Relaxed structures from a DFT study of Hf on Ga's site near the interface of amorphous HfO2 on amorphous InGaZnO4

They can include metastable forms and reference structures, such as a clean host or a free molecule. Learned potentials proposed many of the starting structures, and made any amorphous part.

A periodic cell (Ga19Hf41In20O160Zn20, charge +1), relaxed in r2SCAN:
260
Lattice="11 0 0 0 11 0 0 0 26.3517" pbc="T T T"
O 7.847 1.04 0.049
O 6.037 8.413 0.138
In 1.708 9.347 0.227
O 4.422 5.702 0.427
O 5.177 0.098 0.453
O 3.419 8.278 0.635
Ga 0.884 4.379 0.704
In 9.473 2.215 0.842
O 10.37 5.641 0.834
Zn 5.209 2.03 0.96
O 0.132 8.025 1.128
O 7.658 9.778 1.536
Zn 6.964 7.566 1.649
O 7.162 5.459 1.757
In 4.783 9.591 1.794
In 9.717 9.646 1.831
O 0.753 10.356 1.832
In 1.888 1.093 1.899
O 1.841 5.449 1.939
Zn 7.244 0.604 2.035
O 0.839 2.942 2.033
In 3.633 6.613 2.143
O 3.675 2.191 2.198
Ga 9.026 5.555 2.171
O 6.621 2.45 2.305
O 8.725 7.444 2.429
Ga 0.678 6.848 2.457
O 9.231 0.951 2.642
O 9.232 3.727 2.619
Zn 6.049 4.191 2.802
O 5.304 7.784 2.807
O 3.197 10.494 2.85
Zn 2.858 3.79 2.883
O 2.006 7.92 3.078
O 4.432 4.918 3.446
O 5.848 10.874 3.369
O 10.508 5.998 3.603
Ga 1.601 9.678 3.599
Zn 4.243 0.977 3.707
Zn 8.125 2.498 3.775
In 0.057 3.92 3.812
O 10.355 9.396 3.895
O 1.232 0.673 4.097
In 9.206 7.698 4.52
In 10.197 0.474 4.595
O 1.947 4.002 4.609
In 5.527 7.417 4.827
Ga 6.854 10.368 4.795
O 7.251 8.603 4.922
O 6.736 3.281 4.978
O 3.491 6.828 4.998
O 8.166 0.652 5.232
O 10.134 2.701 5.202
O 3.742 1.803 5.38
In 3.608 4.805 5.535
O 8.473 5.979 5.524
O 2.044 9.472 5.475
Ga 7.229 4.721 5.952
In 2.019 0.739 6.101
Zn 5.438 2.12 6.083
O 5.665 5.716 6.115
Ga 2.899 8.014 6.215
O 5.944 0.037 6.271
O 9.944 7.865 6.511
O 10.995 10.909 6.519
O 4.734 8.428 6.719
Zn 0.437 8.99 6.836
Ga 10.56 3.14 6.952
Ga 7.737 0.932 7.082
Ga 4.856 10.13 7.446
O 10.818 4.899 7.453
Hf 9.259 6.332 7.533
O 1.788 7.508 7.549
O 0.991 2.085 7.594
O 3.244 4.612 7.576
O 7.968 4.726 7.641
O 6.429 2.138 7.733
Zn 5.663 6.902 7.706
O 3.134 10.748 7.702
O 9.166 2.162 7.768
Zn 1.601 5.633 8.059
O 8.488 10.579 8.072
O 7.471 7.256 8.45
In 10.393 0.474 8.476
O 0.552 9.615 8.883
O 5.757 10.351 9.002
In 7.767 3.308 9.073
Zn 1.98 2.34 9.176
O 4.637 6.446 9.24
Ga 4.16 4.55 9.283
In 7.566 9.183 9.256
Ga 2.356 10.028 9.255
Zn 5.447 1.339 9.426
O 10.205 6.787 9.383
O 3.9 2.686 9.524
O 3.608 8.894 9.963
O 6.043 4.41 10.133
O 2.431 5.415 10.091
Ga 10.872 8.413 10.142
O 2.094 0.502 10.268
O 10.073 1.004 10.445
O 7.113 1.844 10.37
Ga 3.137 7.152 10.531
O 9.057 3.959 10.621
In 6.32 6.502 10.626
O 9.226 9.13 10.659
Ga 9.659 5.693 10.796
O 1.316 2.795 10.956
O 6.432 8.656 10.981
O 1.387 7.924 11.091
Ga 4.897 9.778 11.079
O 4.957 0.606 11.234
In 8.342 0.57 11.422
Zn 0.632 0.599 11.582
In 3.347 1.834 11.558
O 8.193 6.444 11.6
Ga 1.71 4.435 11.657
Zn 6.688 3.243 11.792
O 0.032 5.256 11.915
O 4.5 6.717 11.867
O 3.478 3.902 12.158
In 9.877 3.198 12.444
O 0.228 9.915 12.544
In 8.591 8.427 12.604
O 4.241 9.384 12.776
O 7.935 2.126 12.915
Ga 4.436 5.219 12.907
Ga 1.054 8.307 12.976
O 7.904 10.435 13.047
O 10.781 1.526 13.209
O 6.163 4.516 13.166
O 2.622 0.984 13.311
O 10.382 7.477 13.388
O 2.007 6.668 13.451
Zn 5.521 8.254 13.523
O 1.154 3.896 13.594
Zn 7.759 5.74 13.723
O 7.197 7.563 13.828
O 9.387 4.577 13.974
Zn 10.353 10.691 14.014
Hf 0.216 5.704 14.142
Zn 3.29 10.306 14.148
Hf 1.441 2.112 14.474
Hf 7.416 0.933 14.64
O 4.246 5.509 14.732
O 1.846 8.851 14.721
O 5.65 2.24 15.067
Hf 2.98 7.125 15.272
O 4.7 8.211 15.332
Hf 5.655 4.217 15.411
O 8.99 10.863 15.372
O 0.677 0.303 15.522
O 8.429 2.332 15.737
O 7.338 5.171 15.676
O 6.085 10.812 15.739
O 2.888 2.619 15.839
O 1.635 5.645 15.83
O 0.097 2.778 15.932
O 10.18 5.998 15.914
O 3.343 10.724 16.049
Hf 9.177 4.247 16.204
Hf 4.52 1.249 16.526
Hf 10.001 1.151 16.583
Hf 1.305 9.723 16.722
Hf 5.836 9.026 16.79
O 7.514 8.035 16.924
O 2.393 7.849 17.132
O 10.796 8.251 17.124
O 5.372 4.273 17.342
Hf 0.583 6.4 17.446
Hf 1.762 3.347 17.478
O 10.876 4.327 17.653
O 10.477 10.595 17.827
O 5.083 7.395 17.915
O 5.849 1.463 18.034
O 8.301 4.607 17.97
Hf 9.036 8.748 18.137
Hf 6.745 6.099 18.151
O 9.331 1.978 18.309
O 3.464 2.267 18.257
O 2.248 10.26 18.348
O 2.105 5.139 18.548
O 5.093 9.917 18.525
O 7.952 10.396 18.553
O 1.021 1.972 18.652
Hf 3.538 8.491 19.009
Hf 5.209 3.207 19.148
O 8.115 7.177 19.197
Hf 9.821 3.783 19.313
O 10.584 6.119 19.319
Hf 9.662 0.419 19.646
Hf 6.304 0.248 19.741
Hf 2.55 0.839 19.677
O 5.841 5.284 19.702
O 1.66 7.766 19.682
O 9.976 8.918 19.975
O 6.837 2.496 20.157
O 4.551 1.271 20.366
Hf 1.386 5.76 20.37
O 0.503 0.167 20.611
O 8.637 4.784 20.556
O 2.985 9.919 20.609
O 0.426 4.028 20.721
O 4.262 7.593 20.653
O 9.671 2.207 20.78
O 4.146 3.83 20.775
O 8.099 0.165 20.919
Hf 9.262 6.703 20.912
Hf 0.793 9.118 21.034
O 2.26 1.995 21.374
O 5.974 9.924 21.44
Hf 4.68 5.713 21.574
Hf 7.531 3.529 21.728
O 0.168 7.024 21.749
Hf 0.374 2.241 21.871
O 7.896 7.834 21.853
O 2.553 5.926 21.982
Hf 4.177 9.221 22.24
Hf 4.113 2.334 22.303
O 6.52 5.198 22.277
Hf 7.883 9.784 22.392
O 2.078 8.686 22.601
O 10.058 9.553 22.568
O 4.009 0.225 22.823
O 6.146 2.413 22.862
O 8.971 5.668 22.876
O 5.083 7.377 23.081
O 4.157 4.291 23.196
O 8.675 2.929 23.293
Hf 1.544 6.956 23.439
O 0.608 0.822 23.45
O 0.38 3.401 23.522
Hf 7.252 6.722 23.543
O 8.495 0.124 24.001
O 7.222 8.758 24.117
O 3.251 2.129 24.28
Hf 9.685 4.436 24.359
Hf 10.381 10.437 24.357
O 3.97 9.267 24.493
O 6.104 0.308 24.551
Hf 7.267 2.012 24.583
O 0.103 6.031 24.589
O 2.966 6.337 24.707
Hf 4.108 0.246 24.841
O 5.906 5.837 24.874
O 0.61 8.65 24.88
Hf 1.193 2.075 25
Hf 4.005 4.351 25.157
O 8.479 6.357 25.272
Hf 4.596 7.425 25.285
O 5.574 3.06 25.699
O 8.245 3.606 25.676
Hf 10.152 7.303 25.829
Hf 7.254 10.023 25.774
O 10.765 0.836 25.916
O 10.757 3.366 25.939
O 9.282 9.269 25.879
O 2.267 3.7 26.002
O 2.374 0.407 26.104
Zn 6.867 4.883 26.265

A periodic cell (Ga19Hf41In20O160Zn20, charge +1), relaxed in HSE06:
260
Lattice="11 0 0 0 11 0 0 0 26.3517" pbc="T T T"
O 7.868 1.054 0.045
O 6.038 8.438 0.102
In 1.705 9.346 0.239
O 4.365 5.741 0.429
O 5.16 0.111 0.472
Ga 0.881 4.357 0.724
O 3.417 8.304 0.659
In 9.502 2.184 0.856
O 10.398 5.636 0.878
Zn 5.189 2.042 0.974
O 0.174 8.008 1.124
O 7.662 9.8 1.513
Zn 6.946 7.496 1.562
O 7.174 5.44 1.653
In 4.822 9.587 1.805
In 9.702 9.581 1.838
In 1.875 1.072 1.907
O 0.736 10.331 1.855
Zn 7.24 0.612 2.03
O 0.805 2.898 2.027
O 1.835 5.414 1.982
O 3.64 2.183 2.214
Ga 8.992 5.529 2.183
In 3.612 6.636 2.171
O 6.601 2.46 2.3
O 8.75 7.454 2.287
Ga 0.634 6.803 2.463
O 9.233 3.706 2.612
O 9.214 0.962 2.67
Zn 6.101 4.236 2.78
O 5.331 7.767 2.764
O 3.199 10.477 2.821
Zn 2.907 3.805 2.912
O 1.966 7.865 3.117
O 5.852 10.877 3.385
O 4.479 4.931 3.465
O 10.441 5.973 3.633
Ga 1.64 9.654 3.571
Zn 4.23 0.961 3.706
Zn 8.111 2.477 3.756
In 0.068 3.885 3.797
O 10.245 9.341 3.908
O 1.2 0.624 4.104
In 9.063 7.637 4.436
In 10.173 0.413 4.59
O 1.955 4.053 4.607
O 7.633 5.984 4.576
In 5.756 7.151 4.711
Ga 6.828 10.369 4.828
O 6.738 3.166 5.011
O 3.659 6.864 4.963
O 7.232 8.627 4.972
O 10.188 2.703 5.227
O 8.177 0.618 5.265
O 3.716 1.723 5.401
O 2.073 9.46 5.434
In 3.583 4.866 5.563
Ga 7.155 4.718 5.821
In 2.003 0.663 6.09
Zn 5.418 2.091 6.085
Ga 2.998 8.041 6.153
O 5.952 0.049 6.317
O 5.583 5.572 6.301
O 9.86 7.609 6.418
O 10.974 10.79 6.512
Zn 0.402 8.867 6.732
O 4.75 8.428 6.796
Ga 10.582 3.125 6.976
Ga 7.736 0.936 7.09
O 8.158 4.777 7.365
O 1.751 7.472 7.363
Ga 4.862 10.123 7.477
O 0.973 2 7.601
O 3.195 4.595 7.592
O 10.845 4.868 7.563
O 6.453 2.173 7.734
Zn 5.644 6.919 7.723
O 3.129 10.724 7.699
O 9.173 2.163 7.782
Hf 9.359 6.34 7.769
Zn 1.622 5.659 8.077
O 8.473 10.572 8.092
In 10.394 0.431 8.447
O 7.503 7.222 8.503
O 0.561 9.579 8.903
In 7.779 3.391 8.972
O 5.763 10.37 9.031
Zn 2.026 2.31 9.147
Ga 2.357 10.024 9.248
Ga 4.153 4.574 9.258
O 4.622 6.454 9.276
In 7.556 9.184 9.274
Zn 5.498 1.379 9.44
O 3.933 2.718 9.527
O 10.244 6.829 9.514
O 6.123 4.463 10.035
O 3.602 8.901 9.982
O 2.428 5.445 10.116
O 2.138 0.497 10.267
O 7.17 1.925 10.335
Ga 10.898 8.512 10.269
O 10.089 0.956 10.414
O 9.044 4.012 10.586
In 6.313 6.52 10.645
Ga 3.156 7.163 10.581
O 9.201 9.131 10.683
O 1.363 2.786 10.934
Ga 9.654 5.722 10.903
O 6.417 8.654 10.97
O 1.415 7.934 11.145
Ga 4.903 9.808 11.069
O 4.996 0.638 11.241
In 8.348 0.628 11.396
Zn 0.654 0.642 11.558
In 3.375 1.843 11.551
O 8.172 6.466 11.647
Zn 6.747 3.311 11.742
Ga 1.732 4.417 11.65
O 0.041 5.208 11.945
O 4.515 6.719 11.898
O 3.507 3.909 12.143
In 9.861 3.222 12.459
O 0.227 9.914 12.504
In 8.597 8.469 12.633
O 4.267 9.421 12.773
O 7.963 2.159 12.897
Ga 4.443 5.217 12.927
Ga 1.064 8.321 13.012
O 7.907 10.483 13.007
O 10.813 1.569 13.182
O 6.176 4.534 13.151
O 2.639 1.009 13.299
O 10.392 7.473 13.363
O 2.017 6.682 13.483
Zn 5.535 8.293 13.54
O 1.212 3.914 13.608
Zn 7.759 5.783 13.748
O 7.219 7.62 13.855
O 9.407 4.596 13.978
Zn 10.39 10.739 13.982
Zn 3.302 10.329 14.145
Hf 0.249 5.7 14.153
Hf 1.468 2.127 14.478
Hf 7.425 0.946 14.627
O 4.264 5.512 14.746
O 1.856 8.866 14.727
O 5.663 2.249 15.08
Hf 2.995 7.134 15.29
O 4.711 8.22 15.343
O 9.006 10.887 15.331
Hf 5.672 4.222 15.424
O 0.688 0.311 15.503
O 8.447 2.344 15.72
O 7.356 5.169 15.662
O 6.106 10.82 15.737
O 1.655 5.654 15.847
O 2.904 2.624 15.85
O 0.118 2.783 15.933
O 10.205 5.997 15.914
O 3.353 10.743 16.048
Hf 9.188 4.257 16.204
Hf 4.535 1.254 16.538
Hf 10.011 1.158 16.566
Hf 1.314 9.734 16.73
Hf 5.852 9.031 16.803
O 7.519 8.025 16.945
O 2.399 7.864 17.136
O 10.808 8.252 17.13
O 5.402 4.287 17.352
Hf 1.773 3.354 17.488
Hf 0.592 6.402 17.455
O 10.883 4.328 17.658
O 10.495 10.601 17.794
O 5.097 7.407 17.924
O 5.859 1.47 18.046
O 8.312 4.617 17.963
Hf 9.048 8.744 18.143
Hf 6.753 6.107 18.182
O 9.345 1.967 18.293
O 3.48 2.28 18.26
O 2.264 10.266 18.351
O 5.103 9.924 18.522
O 7.963 10.39 18.541
O 2.101 5.147 18.558
O 1.043 1.982 18.66
Hf 3.546 8.502 19.025
Hf 5.22 3.209 19.164
O 8.132 7.186 19.22
Hf 9.83 3.756 19.308
O 10.588 6.137 19.325
Hf 9.686 0.394 19.638
Hf 6.318 0.254 19.747
Hf 2.564 0.845 19.686
O 5.846 5.286 19.718
O 1.669 7.772 19.689
O 9.993 9.006 19.958
O 6.841 2.501 20.175
O 4.561 1.276 20.37
Hf 1.376 5.768 20.377
O 8.64 4.759 20.544
O 0.538 0.175 20.611
O 3 9.922 20.612
O 9.716 2.176 20.75
O 0.416 4.035 20.725
O 4.262 7.596 20.666
O 4.17 3.831 20.795
O 8.112 0.161 20.904
Hf 9.258 6.663 20.927
Hf 0.804 9.129 21.035
O 2.275 2.005 21.38
O 5.991 9.925 21.442
Hf 4.665 5.721 21.599
Hf 7.508 3.559 21.742
O 0.161 7.034 21.744
Hf 0.387 2.232 21.868
O 7.923 7.826 21.864
O 2.541 5.933 21.986
Hf 4.119 2.335 22.321
O 6.506 5.223 22.293
Hf 4.187 9.229 22.251
Hf 7.904 9.778 22.381
O 2.081 8.691 22.599
O 10.074 9.565 22.568
O 4.03 0.23 22.838
O 6.15 2.427 22.881
O 8.951 5.642 22.863
O 5.087 7.397 23.094
O 4.144 4.292 23.21
O 8.689 2.916 23.251
Hf 1.533 6.97 23.443
O 0.607 0.824 23.456
O 0.386 3.392 23.525
Hf 7.247 6.737 23.56
O 8.502 0.125 24
O 7.256 8.771 24.107
O 3.247 2.119 24.294
Hf 9.696 4.422 24.338
Hf 10.392 10.43 24.363
O 3.955 9.274 24.497
O 6.107 0.315 24.575
Hf 7.3 1.991 24.565
O 0.092 6.034 24.585
O 2.953 6.349 24.694
Hf 4.11 0.244 24.862
O 5.888 5.862 24.887
O 0.613 8.647 24.892
Hf 1.194 2.076 25.004
Hf 3.99 4.375 25.171
O 8.493 6.352 25.258
Hf 4.573 7.438 25.306
O 8.254 3.586 25.615
O 5.557 3.097 25.724
Hf 10.155 7.289 25.849
Hf 7.276 10.031 25.772
O 10.773 0.829 25.917
O 10.748 3.361 25.944
O 9.299 9.26 25.879
O 2.257 3.701 26.009
O 2.363 0.397 26.118
Zn 6.859 4.817 26.204

A periodic cell (Ga19Hf41In20O160Zn20, charge +1), relaxed in HSE06:
260
Lattice="11 0 0 0 11 0 0 0 26.3517" pbc="T T T"
O 7.872 1.048 0.03
O 6.032 8.44 0.086
In 1.683 9.346 0.248
O 4.348 5.742 0.414
O 5.145 0.123 0.461
O 3.404 8.307 0.638
Ga 0.857 4.356 0.721
In 9.503 2.177 0.865
O 10.373 5.634 0.893
Zn 5.16 2.053 0.961
O 0.164 8.001 1.119
O 7.647 9.801 1.499
O 7.163 5.459 1.619
Zn 6.946 7.513 1.566
In 4.808 9.596 1.784
In 1.846 1.073 1.91
In 9.678 9.545 1.869
O 0.705 10.327 1.856
Zn 7.219 0.616 2.007
O 0.757 2.888 2.012
O 1.817 5.409 1.976
O 3.615 2.189 2.204
Ga 8.959 5.548 2.222
In 3.59 6.645 2.15
O 6.589 2.475 2.252
O 8.749 7.476 2.307
Ga 0.612 6.797 2.465
O 9.21 3.72 2.633
O 9.19 0.963 2.667
Zn 6.088 4.255 2.748
O 5.307 7.786 2.737
O 3.181 10.48 2.788
Zn 2.909 3.817 2.906
O 1.951 7.865 3.099
O 4.466 4.964 3.442
O 5.841 10.884 3.38
Ga 1.634 9.653 3.568
Zn 4.208 0.955 3.69
Zn 8.081 2.463 3.728
O 10.432 5.977 3.653
In 0.06 3.887 3.8
O 10.227 9.331 3.935
O 1.19 0.623 4.089
O 7.572 6.001 4.404
In 9.067 7.62 4.517
In 10.169 0.412 4.592
O 1.96 4.062 4.595
In 5.724 7.19 4.682
Ga 6.82 10.375 4.824
O 6.679 3.168 4.941
O 3.631 6.9 4.975
O 7.219 8.633 4.985
O 8.167 0.63 5.248
O 10.23 2.668 5.22
O 3.699 1.704 5.388
O 2.103 9.499 5.412
In 3.573 4.899 5.551
Ga 7.131 4.756 5.67
Zn 5.402 2.094 6.049
In 1.995 0.637 6.083
Ga 2.993 8.093 6.165
O 5.963 0.059 6.326
O 5.579 5.605 6.25
O 9.801 7.555 6.521
O 10.97 10.755 6.513
O 4.749 8.458 6.808
Zn 0.311 8.825 6.809
Ga 10.597 3.14 6.963
Ga 7.745 0.955 7.072
O 8.173 4.787 7.13
O 1.761 7.545 7.401
O 10.944 4.891 7.45
Ga 4.876 10.148 7.498
O 0.975 1.988 7.615
O 3.208 4.62 7.593
O 6.427 2.181 7.71
O 9.162 2.183 7.738
Zn 5.619 6.923 7.701
O 3.146 10.751 7.708
Hf 9.38 6.193 7.924
Zn 1.648 5.707 8.036
O 8.472 10.609 8.104
In 10.4 0.479 8.425
O 7.423 7.199 8.592
In 7.694 3.492 8.818
O 0.579 9.69 8.976
Zn 2.066 2.28 9.144
O 5.782 10.404 9.061
Ga 4.133 4.591 9.274
O 4.59 6.472 9.271
In 7.572 9.185 9.253
Ga 2.393 10.035 9.255
Zn 5.566 1.429 9.456
O 3.955 2.729 9.544
O 9.074 4.79 9.559
O 10.292 7.096 9.585
O 3.66 8.924 9.967
O 6.064 4.471 10.055
O 2.432 5.44 10.169
O 2.248 0.494 10.313
O 7.28 2.065 10.309
O 10.14 1.063 10.392
Ga 10.919 8.704 10.403
In 6.351 6.531 10.571
Ga 3.186 7.188 10.578
O 9.146 9.3 10.725
O 1.416 2.751 10.947
Ga 9.668 5.889 10.866
O 6.457 8.667 11.003
Ga 4.955 9.861 11.047
O 1.484 7.956 11.153
O 5.122 0.704 11.277
In 8.406 0.671 11.349
Zn 0.701 0.705 11.513
In 3.438 1.852 11.564
Ga 1.698 4.399 11.646
Zn 6.704 3.307 11.745
O 8.144 6.422 11.719
O 10.87 4.999 11.886
O 4.555 6.733 11.912
O 3.448 3.898 12.246
O 0.23 9.873 12.387
In 8.479 8.511 12.587
O 4.267 9.448 12.725
O 8.073 2.244 12.847
In 9.967 3.204 12.774
Ga 4.443 5.22 12.917
Ga 1.094 8.293 12.985
O 7.864 10.573 12.984
O 10.897 1.472 13.214
O 6.164 4.511 13.171
O 2.723 1.014 13.322
O 10.388 7.453 13.289
O 1.99 6.619 13.472
Zn 5.471 8.225 13.46
O 1.077 3.879 13.636
Zn 7.712 5.825 13.779
O 7.19 7.671 13.895
Zn 10.445 10.671 13.949
O 9.359 4.664 14.08
Zn 3.354 10.311 14.146
Hf 0.208 5.736 14.202
Hf 1.544 2.088 14.509
Hf 7.447 0.928 14.61
O 4.258 5.519 14.744
O 1.851 8.846 14.689
O 5.701 2.24 15.071
Hf 2.985 7.119 15.278
O 4.681 8.229 15.296
O 9.048 10.882 15.289
Hf 5.646 4.213 15.429
O 0.73 0.287 15.485
O 8.502 2.354 15.676
O 7.311 5.193 15.713
O 6.151 10.818 15.733
O 2.961 2.658 15.849
O 1.629 5.659 15.849
O 0.192 2.747 15.962
O 10.187 6.029 15.963
O 3.387 10.741 16.04
Hf 9.162 4.275 16.248
Hf 10.04 1.153 16.547
Hf 4.568 1.252 16.538
Hf 1.317 9.721 16.733
Hf 5.841 9.014 16.764
O 7.512 8.024 16.936
O 2.403 7.86 17.12
O 10.817 8.255 17.139
O 5.366 4.248 17.352
Hf 1.779 3.348 17.498
Hf 0.602 6.409 17.487
O 10.875 4.324 17.654
O 10.521 10.604 17.776
O 5.085 7.389 17.887
O 5.877 1.459 18.045
O 8.286 4.597 17.991
Hf 9.039 8.729 18.138
Hf 6.741 6.096 18.168
O 9.357 1.96 18.27
O 3.482 2.247 18.252
O 2.272 10.261 18.34
O 5.118 9.905 18.498
O 7.982 10.388 18.529
O 2.099 5.138 18.562
O 1.048 1.997 18.689
Hf 3.553 8.492 19.016
Hf 5.217 3.192 19.17
O 8.126 7.171 19.207
Hf 9.844 3.737 19.318
O 10.583 6.122 19.328
Hf 9.693 0.382 19.622
Hf 6.325 0.238 19.742
Hf 2.571 0.835 19.686
O 5.839 5.273 19.705
O 1.662 7.756 19.664
O 9.992 9.003 19.943
O 6.843 2.49 20.173
O 4.566 1.267 20.364
Hf 1.375 5.759 20.392
O 8.647 4.739 20.545
O 0.544 0.156 20.6
O 4.261 7.581 20.647
O 3.01 9.909 20.597
O 9.727 2.155 20.737
O 0.418 4.026 20.733
O 4.16 3.822 20.792
O 8.117 0.15 20.89
Hf 9.251 6.645 20.926
Hf 0.798 9.117 21.026
O 2.277 1.99 21.379
O 5.991 9.916 21.427
Hf 4.658 5.714 21.598
Hf 7.498 3.552 21.741
O 0.157 7.025 21.737
Hf 0.39 2.212 21.869
O 7.92 7.818 21.85
O 2.538 5.937 21.99
Hf 4.186 9.226 22.246
Hf 4.115 2.329 22.325
O 6.5 5.218 22.283
Hf 7.909 9.769 22.371
O 2.076 8.689 22.585
O 10.077 9.555 22.556
O 4.03 0.225 22.83
O 6.143 2.422 22.874
O 8.946 5.636 22.853
O 5.081 7.392 23.078
O 8.686 2.902 23.238
O 4.136 4.287 23.205
O 0.606 0.811 23.45
O 0.381 3.379 23.519
Hf 1.521 6.977 23.453
Hf 7.24 6.733 23.552
O 8.5 0.112 23.988
O 7.249 8.764 24.09
O 3.238 2.11 24.289
Hf 9.689 4.41 24.329
Hf 10.388 10.419 24.361
O 3.953 9.27 24.48
O 6.102 0.307 24.568
Hf 7.294 1.985 24.561
O 0.084 6.023 24.586
O 2.944 6.349 24.684
Hf 4.102 0.237 24.859
O 5.877 5.862 24.874
O 0.609 8.633 24.885
Hf 1.187 2.068 25.003
Hf 3.976 4.374 25.168
O 8.482 6.346 25.243
Hf 4.567 7.437 25.299
O 8.242 3.583 25.595
O 5.543 3.096 25.706
Hf 7.279 10.024 25.759
O 10.765 0.821 25.904
O 10.732 3.356 25.936
Hf 10.142 7.276 25.851
O 9.291 9.245 25.865
O 2.241 3.698 26.005
O 2.35 0.389 26.111
Zn 6.863 4.822 26.185
